r2SCAN + Landauer transport run on (312) twin interface in C11b WSi2 (remark: this method missed its lab check on pure metals' clean boundaries; sensitive to the cell, as the crystal has few channels) finished: specific resistance = 5.41 fΩ m², mean electron reflection probability = 43.0 %, Landauer conductance per area = 0.07957 ×10¹⁵ S/m²
HSE06 at r2SCAN's lattice run on GaN, missing N atom neighboring an interstitial H atom, charge 0, Cs symmetry, local vibrational mode: the 3rd highest of 3, a bend or wag of H across its bonds to Ga and Ga finished: harmonic wavenumber = 806 cm-1
PBE0-D3(BJ) run on gas-phase reaction HfCl3(OtBu) → HfCl3 + OtBu (remark: not checked against measurements) finished: bond dissociation enthalpy at 298 K = 508.1 kJ/mol, reaction entropy at 298 K and 1 bar = 178 J/(mol K)
DFT (r2SCAN) run on TiOsSi [Ima2], axes c < a < b finished: lattice constant a = 7.090 Å, lattice constant b = 11.163 Å, lattice constant c = 6.472 Å
B2GP-PLYP-D3(BJ)//ωB97X-D3(BJ) run on gaseous RuH2F⁻, triplet, anion of: fluorodihydridoruthenium (remark: the singlet is spin-contaminated, so the true gap is probably about twice this) finished: electronic energy of the singlet relative to the triplet = 0.48 eV
HSE06 + Boltzmann transport with a constant mean free path run on hexagonal SrGaSn [P63/mmc], r2SCAN structure (remark: the same calculation in r2SCAN missed its lab check; so anisotropic that a polycrystal's value can lie far from the mean) finished: ordinary weak-field Hall coefficient at 295 K (negative if electron-like) (field along a) = -28.5 ×10⁻¹⁰ m³/C, ordinary weak-field Hall coefficient at 295 K (negative if electron-like) (field along c) = -8.05 ×10⁻¹⁰ m³/C, ordinary weak-field Hall coefficient at 295 K (negative if electron-like) (averaged over directions) = -21.7 ×10⁻¹⁰ m³/C
scalar-relativistic MP2 run on isolated neutral Ca–W atom pair, lowest electronic state found, classical scattering by the repulsive part of the potential, by centre-of-mass energy (remark: not checked against measurements; less sure, as one determinant describes the pair poorly) finished: momentum-transfer cross section (at 100 eV) = 4.16 Å², momentum-transfer cross section (at 300 eV) = 2.62 Å², momentum-transfer cross section (at 1000 eV) = 1.45 Å²
transition-state theory on rev-vdW-DF2//r2SCAN+rVV10 run on clean (110) surface of tungsten, bis(ethylcyclopentadienyl)ruthenium adsorbed on a full inhibitor layer of 3-hexyne (bound by hexyne → C6H9* + ½ H2; 3.4 per nm²), 1.48 nm² cell, gas at 10 Pa (remark: not checked against measurements; with estimated vibrations) finished: log10 of the equilibrium fractional coverage by the intact molecule, ignoring reactions (250 °C) = -8.7
transition-state theory on rev-vdW-DF2//r2SCAN+rVV10 run on amorphous SiO2 with 4.1×10¹⁴ OH/cm², (2,4-dimethylpentadienyl)(ethylcyclopentadienyl)ruthenium adsorbed on a full inhibitor layer of trimethoxy(propyl)silane (bound by Si(nPr)(OMe)3 + H* → SiC5H13O2* + CH4O; 2.8 per nm²), 1.45 nm² cell, gas at 10 Pa (remark: not checked against measurements; one patch of a glass that a learned potential made; the slab has a lower form; with estimated vibrations) finished: log10 of the equilibrium fractional coverage by the intact molecule, ignoring reactions (250 °C) = -10.1
rev-vdW-DF2 run on AlF2_ads on rhodium (211) (remark: this method missed its lab check) finished: formation energy (against Al(s), HF(g) and H2(g)) = -4.49 eV
HSE06 on r2SCAN+rVV10 geometries run on wurtzite GaN alloyed with Sc at 8.33% of the cation sites, (0001) film at -1% biaxial strain, one quasi-random Ga44Sc4N48 cell, uniform polarization reversal through the layered hexagonal structure finished: calculated band gap (at the transition state) = 3.46 eV
r2SCAN+rVV10 run on one H2 molecule on free-standing single-layer graphene with one O-substituted nanopore (six C atoms of one ring removed, 6 edge C → O), at the transition state for passing through finished: harmonic wavenumber of the guest with the sheet held still (highest mode) = 4441 cm-1, harmonic wavenumber of the guest with the sheet held still (2nd highest mode) = 359 cm-1, harmonic wavenumber of the guest with the sheet held still (3rd highest mode) = 343 cm-1, harmonic wavenumber of the guest with the sheet held still (4th highest mode) = 310 cm-1, imaginary wavenumber along the path with the sheet held still = 152 cm-1